Computed values

Pd6TaZn (space group P4/mmm) by DFT-r2SCAN → theoretical band gap with spin-orbit coupling 0.00 eV
NiSb2Sr2 (space group C2/m) by DFT-HSE06 → theoretical band gap with spin-orbit coupling 0.00 eV
AuCuLa2Mg4 (space group Amm2) by DFT-r2SCAN → theoretical band gap with spin-orbit coupling 0.00 eV
Ba3AlSb2O9 (space group P-3m1) by DFT-r2SCAN → theoretical band gap with spin-orbit coupling 0.00 eV
AgGeS4Sn (space group Imma) by DFT-HSE06 → theoretical band gap with spin-orbit coupling 0.00 eV
ScAgAu3 (space group Cm) by DFT-r2SCAN → theoretical band gap with spin-orbit coupling 0.00 eV
BaAu4Ga (space group C2/m) by DFT-r2SCAN → theoretical band gap with spin-orbit coupling 0.00 eV
SbTi (space group P6_3/mmc) by DFT-r2SCAN → theoretical band gap with spin-orbit coupling 0.00 eV
AgAu2Y3 (space group P4/mmm) by DFT-r2SCAN → theoretical band gap with spin-orbit coupling 0.00 eV
K2Pd2Tl (space group R-3m) by r2SCAN+rVV10 → theoretical band gap with spin-orbit coupling 0.00 eV
Mg4Pd15Sb (space group P4/mmm) by DFT-r2SCAN → theoretical band gap with spin-orbit coupling 0.00 eV
HoIrO6Sr2 (space group C2/m) by DFT-r2SCAN (remark: 4f levels left out) → theoretical band gap with spin-orbit coupling 0.00 eV
AgAu6Pd (space group Amm2) by DFT-r2SCAN → theoretical band gap with spin-orbit coupling 0.00 eV
BaFeOsP2 (space group I-4m2) by DFT-r2SCAN → theoretical band gap with spin-orbit coupling 0.00 eV
Ag2Sb2Sr (space group I4/mmm) by r2SCAN+rVV10 → theoretical band gap with spin-orbit coupling 0.00 eV
AuGeSc (space group P-6m2) by DFT-r2SCAN → theoretical band gap with spin-orbit coupling 0.00 eV